Simulation summary

rev-vdW-DF2 predicts that the band of the bend of OH bonded to Hf and Si (one mode per cell) at the reacting site after the step O-HfCl(OH)2* + H2O → O-Hf(OH)3* + HCl (earlier: HfCl4 binds at O-H and loses Cl as HCl, then H2O replaces the grafted group's Cl with OH, releasing HCl (twice)) on Q³ α-cristobalite SiO$_{2}$(101) surface (4.9 SiOH nm⁻²) (1.6 nm² cell) (remark: not checked against measurements; the product may have lower forms) has a per-cell infrared absorption intensity for light polarized normal to the surface of 3.4 km/mol.